First-principles data

[r²SCAN+rVV10] trigonal CsAu3Se2 (P-3m1): average phonon frequency of the Cs atoms = 52 1/cm, average phonon frequency of the Au atoms = 69 1/cm, average phonon frequency of the Se atoms = 164 1/cm
[r²SCAN] orthorhombic BaNi2Ge (Pmmn): average phonon frequency of the Ba atoms = 75 1/cm, average phonon frequency of the Ni atoms = 174 1/cm, average phonon frequency of the Ge atoms = 168 1/cm
[r²SCAN] monoclinic CaZnP (C2/m): average phonon frequency of the Ca atoms = 178 1/cm, average phonon frequency of the Zn atoms = 139 1/cm, average phonon frequency of the P atoms = 239 1/cm
[r²SCAN] monoclinic cadmium tetraphosphide (P21/c): average phonon frequency of the Cd atoms = 76 1/cm, average phonon frequency of the P atoms = 297 1/cm
[r²SCAN] orthorhombic BiRh3O6 (Cmmm): average phonon wavenumber = 369 1/cm, Debye temp. (from avg. phonon frequency) = 707 K, largest gap in the phonon spectrum = 18 1/cm, zero-point vibrational energy (ZPVE) = 68.5 meV atom⁻¹, specific isochoric heat capacity cv at T = 298 K = 0.306 J/g·K
[r²SCAN] rhombohedral Ag6(AsF6)F6 (R-3): average phonon wavenumber = 214 1/cm, Debye temp. (from avg. phonon frequency) = 411 K, largest gap in the phonon spectrum = 159 1/cm, zero-point vibrational energy (ZPVE) = 39.9 meV atom⁻¹, specific isochoric heat capacity cv at T = 298 K = 0.440 J/g·K
[r²SCAN+rVV10] MgHgCd2Se4 (I-42m): average phonon frequency of the Mg atoms = 249 1/cm, average phonon frequency of the Hg atoms = 58 1/cm, average phonon frequency of the Cd atoms = 99 1/cm, average phonon frequency of the Se atoms = 145 1/cm
[r²SCAN+rVV10] triclinic C10H10CuN6O6 (P-1): average phonon frequency of the Cu atoms = 207 1/cm, average phonon frequency of the C atoms = 867 1/cm, average phonon frequency of the O atoms = 471 1/cm, average phonon frequency of the N atoms = 796 1/cm, average phonon frequency of the H atoms = 1639 1/cm
[r²SCAN] triclinic yttrium orthoborate (P-1): average phonon frequency of the Y atoms = 188 1/cm, average phonon frequency of the B atoms = 904 1/cm, average phonon frequency of the O atoms = 489 1/cm
[r²SCAN+rVV10] monoclinic Ba2SrIn2As4 (C2/m): average phonon frequency of the Ba atoms = 76 1/cm, average phonon frequency of the Sr atoms = 116 1/cm, average phonon frequency of the In atoms = 115 1/cm, average phonon frequency of the As atoms = 134 1/cm
[r²SCAN] tetragonal EuRu2Si2 (I4/mmm): average phonon frequency of the Eu atoms = 96 1/cm, average phonon frequency of the Ru atoms = 191 1/cm, average phonon frequency of the Si atoms = 333 1/cm
[r²SCAN+rVV10] orthorhombic Ag2SnTe2Se (Cmc21): average phonon wavenumber = 104 1/cm, Debye temp. (from avg. phonon frequency) = 200 K, largest gap in the phonon spectrum = 22 1/cm, zero-point vibrational energy (ZPVE) = 19.3 meV atom⁻¹, specific isochoric heat capacity cv at T = 298 K = 0.218 J/g·K
[r²SCAN] trigonal PdPtTeO6 (P-31c): average phonon frequency of the Pd atoms = 152 1/cm, average phonon frequency of the Pt atoms = 203 1/cm, average phonon frequency of the Te atoms = 246 1/cm, average phonon frequency of the O atoms = 477 1/cm
[r²SCAN+rVV10] In4SbAs3 (P-43m): average phonon wavenumber = 138 1/cm, Debye temp. (from avg. phonon frequency) = 265 K, largest gap in the phonon spectrum = 0 1/cm, zero-point vibrational energy (ZPVE) = 25.7 meV atom⁻¹, specific isochoric heat capacity cv at T = 298 K = 0.237 J/g·K
[r²SCAN] beta-thulium pyrosilicate: average phonon frequency of the Tm atoms = 142 1/cm, average phonon frequency of the Si atoms = 593 1/cm, average phonon frequency of the O atoms = 497 1/cm
[r²SCAN] marcasite-type chromium diantimonide: average phonon frequency of the Cr atoms = 205 1/cm, average phonon frequency of the Sb atoms = 117 1/cm